We ran SOGGA on monoclinic GaIn2AsPSb [Cm] and found that its incompressibility is 59 GPa.